DFT results

| compound | space group | case | method | remark | result |
|---|---|---|---|---|---|
| 2H delafossite silver aluminate | - | lithium at the aluminum position (Li$_{Al}$), substituted fraction x = 1/8 | GGA-PBEsol | doubtful: the moment doesn't fit the electron count, so bands are partly filled on this k-mesh | net spin moment of the cell 1.77 μB; largest spin moment on one atom 0.123 μB |
| CaRhSb$_{2}$ | P4/nmm, #129 | (1 0 0) surface, 8.6 Å thick | r²SCAN | - | mean distance to the nearest neighbour 2.770 Å; distance between the film's outermost nuclei 7.023 Å; shortest distance between two atoms 2.523 Å |
| TaV2Co5 | I4/mmm | (100) surface, 9.0 Å film | GGA-PBEsol | - | computed band gap 0.0 eV |
| AuBa$_{2}$CuO$_{4}$ | P4/mmm, #123 | - | r²SCAN | - | lattice constant a 3.826 Å; lattice constant c 9.218 Å |
| Bi$_{2}$PTi$_{6}$ | P$\bar{6}$2m, #189 | (10$\bar{1}$0) surface, 18.8 Å thick | r²SCAN | - | density of states within about 0.2 eV of the Fermi level 0.853 states/eV per atom |
| Ba$_{4}$LaMg$_{5}$ | P4/mmm, #123 | (1 1 0) surface, 8.9 Å thick | SOGGA | doubtful: it includes the strain energy of another functional's geometry | surface energy 0.6 J/m² |
| Ba2MgAu | R3m | (11-20) surface, 19.0 Å film | r2SCAN+SOC | - | computed band gap 0.0 eV |
| ilmenite-type zinc metatitanate | R$\bar{3}$, #148 | (10$\bar{1}$1) surface, 16.7 Å thick | GGA-PBEsol | - | electron affinity 3.9 eV |
| stannite CZTS | - | beryllium at the tin position (Be$_{Sn}$), substituted fraction x = 1/4 | r2SCAN+rVV10 | doubtful: the moment doesn't fit the electron count, so bands are partly filled on this k-mesh | computed widest gap near the Fermi level 0.535 eV; computed gap between filled and empty levels 0.000 eV |
| Ag$_{2}$CuS$_{4}$Si | I$\bar{4}$, #82 | antimony at the copper position (Sb$_{Cu}$), substituted fraction x = 1/4 | HSE | - | density of states within about 0.4 eV of the Fermi level 0.052 states/eV per atom |
| Rh5AuIn4 | P4/mmm | neutral Rh-on-Au antisite, 40-atom cell, from the pure elements | r2SCAN+SOC | doubtful: it includes the strain energy of another functional's geometry | formation energy 0.8 eV |
| ordered Mg$_{0.5}$Zn$_{0.5}$Se | Cm, #8 | aluminum at the zinc position (Al$_{Zn}$) (site 1 of 2), biaxial ε$_{∥}$ = +0.8% in (10$\bar{1}$0) ({211} in cubic indices), 1/8 substitution | GGA-PBEsol | doubtful | net spin moment of the cell 0.209 μB; largest spin moment on one atom 0.017 μB |
| cubic antiperovskite HNa$_{3}$Te | - | neutral tellurium vacancy (V$_{Te}$), 40 atoms/cell | HSE | - | computed widest gap near the Fermi level 1.630 eV; computed gap between filled and empty levels 0.857 eV |
| B$_{2}$TiW | Pmc2$_{1}$, #26 | - | PET-OMAD-S (machine-learned potential) | - | lowest optical phonon at the zone centre (negative if imaginary) 156.0 cm⁻¹ |
| AlGeO$_{3}$ | P$\bar{3}$1m, #162 | (10$\bar{1}$0) surface, 16.8 Å thick | MS-PBEl | - | ionization energy 6.6 eV |
| Au$_{2}$InZr$_{3}$ | P4/mmm, #123 | (1 1 0) surface, 8.7 Å thick | r²SCAN | - | density of states within about 0.2 eV of the Fermi level 1.006 states/eV per atom |
| Pt$_{3}$S$_{2}$Se$_{2}$Te$_{2}$ | P3m1, #156 | phosphorus at the sulfur position (P$_{S}$) (site 2 of 2), substituted fraction x = 1/8 | r2SCAN+D3(BJ) | - | density of states within about 0.4 eV of the Fermi level 0.259 states/eV per atom |
| Al$_{2}$CoCuRu$_{2}$ | P4/mmm, #123 | (1 1 0) surface, 8.2 Å thick | LDA | doubtful: it includes the strain energy of another functional's geometry | surface energy 2.6 J/m² |
| ordered Mg$_{0.5}$Zn$_{0.25}$Hg$_{0.25}$SiAs$_{2}$ | Pm, #6 | - | GGA-PBEsol | - | density 4.578 g/cm³; mean distance to the nearest neighbour 2.388 Å; lattice constant a 6.886 Å; lattice constant b 8.109 Å; lattice constant c 7.003 Å; β of the conventional cell 107.8 ° |
| ZrSnS4 | Cm | sheet, 2 layers | r2SCAN+SOC | - | computed smallest direct gap 1.249 eV |
| ordered In$_{0.75}$Al$_{0.25}$As$_{0.5}$Sb$_{0.5}$ | R3m, #160 | germanium at the indium position (Ge$_{In}$) (next to 1 As and 3 Sb), substituted fraction x = 1/12 | HSE | doubtful: it includes the strain energy of another functional's geometry | substitution energy 1.0 eV |
| SnSiGeSe6 | C2 | - | r²SCAN | - | electron effective mass 0.40 electron masses |
| I$_{4}$InK$_{2}$Na | P2/m, #10 | neutral antisite iodine on the indium sublattice (I$_{In}$), 32 atoms/cell | HSE | - | mean outward shift of the defect site's first shell of neighbours 0.095 Å; largest shift of a host atom 0.478 Å |
| AuMn$_{2}$N | R$\bar{3}$m, #166 | - | PET-OMat-S (machine-learned potential) | without LO-TO splitting | highest zone-center phonon 476 cm⁻¹ |
| ordered MoCoGe$_{0.25}$Si$_{0.75}$ | C2, #5 | arsenic at the silicon position (As$_{Si}$) (site 1 of 2), substituted fraction x = 1/9 | MACE-MPA-0 (machine-learned potential) | - | substitution energy 1.7 eV |
| Cd$_{3}$Mg$_{3}$S$_{4}$Te$_{2}$ | Pm, #6 | neutral antisite cadmium on the magnesium sublattice (Cd$_{Mg}$) (site 1 of 3), 48-atom supercell, elemental reference states | HSE | - | formation energy 1.3 eV |
| Al$_{3}$NbPd$_{2}$ | P4/mmm, #123 | (1 0 1) surface, 5.6 Å thick | r2SCAN+SOC | - | computed band gap 0.0 eV |
| ordered GaTe$_{0.5}$Se$_{0.5}$ | P6$_{3}$mc, #186 | two-dimensional (2D) nanosheet, 2-layer slab | LDA | doubtful | electron affinity 4.9 eV |
| Co$_{4}$Nb$_{5}$Ni$_{2}$Ti | Imm2, #44 | - | PET-OMat-S (machine-learned potential) | doubtful: the cell and its end members may not have kept one structure | energy of mixing from TiNb5Co6 and TiNb5Ni6 in the Immm structure 3.728 meV/atom |
| Ga$_{5}$La$_{4}$Y | P4/mmm, #123 | (1 1 0) surface, 10.3 Å thick | TASK | - | density of states within about 0.2 eV of the Fermi level 0.562 states/eV per atom |
| α-PbO2-type tin dioxide | Pbcn, #60 | copper at the tin position (Cu$_{Sn}$), substituted fraction x = 1/16 | GGA-PBEsol | - | substitution energy 6.0 eV |
| InSc$_{2}$Zr | I$\bar{4}$m2, #119 | - | MACE-MPA-0 (machine-learned potential) | without LO-TO splitting | highest zone-center phonon 189 cm⁻¹ |